Calculations on a (10-1) slab of rankinite (tricalcium disilicate) (top layer O, then O, Ca and SiO) with r2SCAN meta-GGA yield an occupied surface-state energy relative to the VBM of 0.61 eV, an empty surface state depth below E_C of 0.27 eV and a tensile surface stress τ averaged over in-plane directions of 0.3 N/m. With r2SCAN meta-GGA, we obtain for a (001) slab of metavariscite-type InPO4·2H2O (top layer H (out of OH2), then OH (out of OH2), O, O, P, InOH, O2H, O2H, InOH, P, O, O and OH2) an occupied surface-state energy relative to the VBM of 0.72 eV and a tensile surface stress τ averaged over in-plane directions of 0.7 N/m. With r2SCAN+rVV10, we obtain for a (100) slab of Ga(NH3)F3 [#39] (top layer a half layer of F, then H2F) an occupied surface-state energy relative to the VBM of 0.61 eV and a tensile surface stress τ averaged over in-plane directions of 0.6 N/m. Calculations on a (11-26) slab of lithium hexafluorotantalate [#148] (top layer a half layer of F, then F, a half layer of F and LiTa) with r2SCAN meta-GGA yield an occupied surface-state energy relative to the VBM of 0.48 eV and a tensile surface stress τ averaged over in-plane directions of 0.1 N/m. With r2SCAN meta-GGA, we obtain for the (100) surface of CrThS3 [Pnma] (ending in 2 S over Th and S) an occupied surface-state energy relative to the VBM of 0.14 eV and a tensile surface stress τ averaged over in-plane directions of 0.3 N/m. With r2SCAN+U, we obtain for a (110) slab of Mn2Sc2O7 [#227] (top layer a half layer of O, then a half layer of MnSc, a half layer of O and MnScO3) an occupied surface-state energy relative to the VBM of 0.45 eV, an empty surface state depth below E_C of 0.33 eV and a tensile surface stress τ averaged over in-plane directions of 2.1 N/m. With r2SCAN meta-GGA, we obtain for a (10-14) slab of calcite-type indium borate [#167] (top layer O, then InBO) an occupied surface-state energy relative to the VBM of 0.56 eV, an empty surface state depth below E_C of 0.16 eV and a tensile surface stress τ averaged over in-plane directions of 2.1 N/m. Calculations on the (001) surface of Ba3B6O11F2 [P21] (ending in BaO over BO) with r2SCAN meta-GGA yield an occupied surface-state energy relative to the VBM of 0.40 eV and a tensile surface stress τ averaged over in-plane directions of 0.0 N/m. With r2SCAN meta-GGA, we obtain for a (010) slab of Ca2MgAl2Si3O12 [#2] (top layer 2 O, then MgAlO2) an occupied surface-state energy relative to the VBM of 0.56 eV, an empty surface state depth below E_C of 0.63 eV and a tensile surface stress τ averaged over in-plane directions of 1.2 N/m. Calculations on a (101) slab of tetragonal Ba2CoSi2O7 (top layer O (out of SiO3), then Ba, SiO2 (out of SiO3) and Co) with r2SCAN+U yield an occupied surface-state energy relative to the VBM of 0.10 eV, an empty surface state depth below E_C of 0.70 eV and a tensile surface stress τ averaged over in-plane directions of 0.2 N/m. Calculations on a (101) slab of zinc manganite [#141] (top layer a half layer of Mn, then Zn) with r2SCAN+U yield an occupied surface-state energy relative to the VBM of 0.25 eV, an empty surface state depth below E_C of 0.18 eV and a tensile surface stress τ averaged over in-plane directions of -0.7 N/m. With r2SCAN meta-GGA, we obtain for a (112) slab of scheelite-type CaZnF4 (top layer F, then 2 F) an occupied surface-state energy relative to the VBM of 0.73 eV and a tensile surface stress τ averaged over in-plane directions of 1.0 N/m. Calculations on a (010) slab of CrSb(PO4)2 [#11] (top layer 2 O, then CrSbP2O4) with r2SCAN+U yield an occupied surface-state energy relative to the VBM of 0.50 eV, an empty surface state depth below E_C of 0.11 eV and a tensile surface stress τ averaged over in-plane directions of 0.3 N/m. With r2SCAN meta-GGA, we obtain for a (110) slab of bronze-phase titanium dioxide (top layer O, then O and Ti) an occupied surface-state energy relative to the VBM of 0.25 eV and a tensile surface stress τ averaged over in-plane directions of 2.3 N/m. Calculations on a (010) slab of La3ONSe2 [#12] (top layer La3ONSe2, then La3ONSe2) with r2SCAN meta-GGA yield an occupied surface-state energy relative to the VBM of 0.41 eV and a tensile surface stress τ averaged over in-plane directions of 0.1 N/m. Calculations on a (001) slab of CaBiVO5 [#61] (top layer O, then O) with r2SCAN meta-GGA yield an occupied surface-state energy relative to the VBM of 0.29 eV and a tensile surface stress τ averaged over in-plane directions of 0.1 N/m.